Calculations on a free-standing (010) slab of monoclinic (P21/c) Hf0.5Zr0.5O2 with 6 cation layers (Hf planes alternating with Zr planes, H2O coverage: 1 per 27 Å² cell on each face) with r²SCAN+rVV10 (remark: not checked against measurements; sensitive to the arrangement of H) yield a spacing between cation layers 1 and 2 (counted from the face with the higher vacuum level) of 2.604 Å, a spacing between cation layers 2 and 3 (counted from the face with the higher vacuum level) of 2.612 Å, a spacing between cation layers 3 and 4 (counted from the face with the higher vacuum level) of 2.601 Å, a spacing between cation layers 4 and 5 (counted from the face with the higher vacuum level) of 2.612 Å and a spacing between cation layers 5 and 6 (counted from the face with the higher vacuum level) of 2.605 Å.

Calculations on a polar o-phase (Pca21) ZrO2 (010) film with 5 layers of metal ions and vacuum on both sides (polar along c, both faces bare) with r²SCAN+rVV10 (remark: not checked against measurements; it may have no barrier to the lower form; only metastable) yield a spacing between cation layers 1 and 2 (counted from the face with the higher vacuum level) of 2.603 Å, a spacing between cation layers 2 and 3 (counted from the face with the higher vacuum level) of 2.663 Å, a spacing between cation layers 3 and 4 (counted from the face with the higher vacuum level) of 2.548 Å and a spacing between cation layers 4 and 5 (counted from the face with the higher vacuum level) of 2.663 Å.